At the r2SCAN+rVV10 level, melt-quenched amorphous 46Ta₂O₅–35SiO₂–19TiO₂ (mol%) (remark: a learned potential made the glass) shows a ρ of 5.884 g/cm^3, an elastic modulus of 83.7 GPa, a cation coordination number (mean) of 5.17, a mean bond length ⟨d⟩ of 1.881 Å and a formation energy E_f of -3.03 eV per atom.

At the r2SCAN+rVV10 level, amorphous AlSiYHfON (26.1 at.% Al, 8.7 at.% Si, 4.6 at.% Y, 2.1 at.% Hf, 41 at.% O and 17.6 at.% N) (remark: a learned potential made the glass) shows a ρ of 3.662 g/cm^3, an elastic modulus of 144 GPa, a cation coordination number (mean) of 4.47, a mean bond length ⟨d⟩ of 1.889 Å and a formation energy E_f of -2.64 eV per atom.